crystal; space group; system; measured; method; result
rhombohedral ordered Ti1.5Zr1.5Au; R32, No. 155; -; -; PET-MAD-S 1.6 (machine-learned potential); "Hill shear modulus 55.36 GPa; Young's modulus (Voigt–Reuss–Hill average) 143.8 GPa; second-order elastic constant C11 190.8 GPa; second-order elastic constant C12 80.74 GPa; second-order elastic constant C13 86.98 GPa; second-order elastic constant C33 182.6 GPa"
orthorhombic ordered Ta0.2Nb0.8N; Amm2, No. 38; -; -; MACE-MPA-0 (machine-learned potential); "Hill shear modulus 175.4 GPa; Young's modulus (Voigt–Reuss–Hill average) 460.1 GPa; polycrystalline Poisson's ratio ν (Hill average) 0.311; longitudinal sound speed in the polycrystalline material 8.224 km s⁻¹; transverse sound velocity v_t of the polycrystalline aggregate 4.304 km s⁻¹; θ_D from elastic constants 646.2 K"
trigonal BaMg2S3; P-3m1, No. 164; -; -; PET-OMat-S (machine-learned potential); "Hill shear modulus 32.53 GPa; Young's modulus (Voigt–Reuss–Hill average) 82.12 GPa; second-order elastic constant C11 93.14 GPa; second-order elastic constant C12 42.48 GPa; second-order elastic constant C13 31.45 GPa; second-order elastic constant C33 122.2 GPa"
rhombohedral K4ZnSb2; R-3m, No. 166; -; -; GGA-PBEsol; "Hill shear modulus 5.80 GPa; Young's modulus (Voigt–Reuss–Hill average) 15.24 GPa; second-order elastic constant C11 24.59 GPa; second-order elastic constant C12 7.79 GPa; second-order elastic constant C13 5.92 GPa"
monoclinic Pb6SSe3Te2; C2/m, No. 12; -; -; GGA-PBEsol; "Hill shear modulus 28.68 GPa; Young's modulus (Voigt–Reuss–Hill average) 72.40 GPa; polycrystalline Poisson's ratio ν (Hill average) 0.262; longitudinal sound speed in the polycrystalline material 3.283 km s⁻¹; transverse sound velocity v_t of the polycrystalline aggregate 1.863 km s⁻¹"
cubic Ca2AuAs; Fm-3m, No. 225; -; -; r²SCAN; "Hill shear modulus 33.25 GPa; Young's modulus (Voigt–Reuss–Hill average) 83.27 GPa; second-order elastic constant C11 127.9 GPa; second-order elastic constant C12 20.13 GPa; second-order elastic constant C44 23.81 GPa"
LaPbSbO6; P312; -; -; GGA-PBEsol; "Hill shear modulus 48.26 GPa; Young's modulus (Voigt–Reuss–Hill average) 128.3 GPa; second-order elastic constant C11 220.9 GPa; second-order elastic constant C12 122.2 GPa; second-order elastic constant C13 88.61 GPa"
Li2LaAlTe4; P2/m; -; -; PET-MAD-S 1.6 (machine-learned potential); "Hill shear modulus 19.28 GPa; Young's modulus (Voigt–Reuss–Hill average) 48.79 GPa; polycrystalline Poisson's ratio ν (Hill average) 0.265; longitudinal sound speed in the polycrystalline material 3.454 km s⁻¹; transverse sound velocity v_t of the polycrystalline aggregate 1.952 km s⁻¹; θ_D from elastic constants 212.1 K"
monoclinic SrPbC4N4S4; C2, No. 5; -; -; SevenNet-l3i5 (machine-learned potential); "Hill shear modulus 9.53 GPa; Young's modulus (Voigt–Reuss–Hill average) 25.01 GPa; polycrystalline Poisson's ratio ν (Hill average) 0.313; longitudinal sound speed in the polycrystalline material 3.339 km s⁻¹; transverse sound velocity v_t of the polycrystalline aggregate 1.743 km s⁻¹; θ_D from elastic constants 214.1 K"
LiYTe2; P3m1; -; -; PET-MAD-S 1.6 (machine-learned potential); "Hill shear modulus 11.57 GPa; Young's modulus (Voigt–Reuss–Hill average) 30.58 GPa; second-order elastic constant C11 60.12 GPa; second-order elastic constant C12 15.99 GPa; second-order elastic constant C13 15.43 GPa; second-order elastic constant C33 45.05 GPa"
triclinic CsKBi2O5; P1, No. 1; -; -; GGA-PBEsol; "Hill shear modulus 9.15 GPa; Young's modulus (Voigt–Reuss–Hill average) 24.69 GPa; frequency of the highest optical mode at Γ in the computed cell 536.6 cm-1; polycrystalline Poisson's ratio ν (Hill average) 0.349; longitudinal sound speed in the polycrystalline material 2.682 km s⁻¹; transverse sound velocity v_t of the polycrystalline aggregate 1.292 km s⁻¹"
alpha-B; -; at 2.5 GPa; "B (phase not stated) at ambient pressure: shear modulus = 203 GPa; B (rhombohedral, R-3m) at ambient pressure: Young's modulus = 441 GPa"; GGA-PBEsol; "Hill shear modulus 208.6 GPa; Young's modulus (Voigt–Reuss–Hill average) 479.5 GPa; second-order elastic constant C11 490.2 GPa; second-order elastic constant C12 119.3 GPa; second-order elastic constant C13 52.03 GPa"